Computed values

Task: estimate the HSE06 hybrid DFT result for CsHf(OH)$_5$ [P$\bar{1}$].
Answer: computed VBM–CBM gap 6.43 eV

Q: What does r2SCAN meta-GGA give for Sr$_2$VO$_4$(OH) [P2$_1$/c]?
A: The ΔE vs. competing phases is 18 meV/atom.

Q: What does r2SCAN+rVV10, for the best-conducting or the mean polarisation give for Hg3BClF3 [Cm]?
A: The lowest plasmon energy for the most conductive or the average polarisation is 4.49 eV.

Q: What does r2SCAN+rVV10 give for RbIO$_2$F$_2$ [P2$_1$]?
A: The magnetization M is 0.00 Bohr magnetons per atom.